Computed values

- rock-salt PbSe (Fm-3m), +2.4% uniaxial strain along [001]: DFT-PBEsol strain energy E_s 6.192 meV/atom, axial stress under uniaxial loading (tensile positive) 2.801 GPa
- CuZnN (F-43m): MACE-MPA-0 (machine-learned potential) frequency of the lowest Γ-point optical mode (negative values denote imaginary frequencies) -110.8 1/cm
- antifluorite disodium telluride: PET-OMAD-S (machine-learned potential) G_H 9.51 GPa, isotropic Young's modulus in the Voigt–Reuss–Hill (VRH) scheme 24.46 GPa, c11 30.91 GPa, c12 13.19 GPa, c44 9.97 GPa, largest normal-mode wavenumber at the simulation cell's Brillouin-zone center 190.3 1/cm
- RuGa (R3̄m): PET-OMAD-S (machine-learned potential) G_H 89.59 GPa, isotropic Young's modulus in the Voigt–Reuss–Hill (VRH) scheme 234.8 GPa, c11 296.9 GPa, c12 161.2 GPa, c44 108.0 GPa, ν_VRH 0.310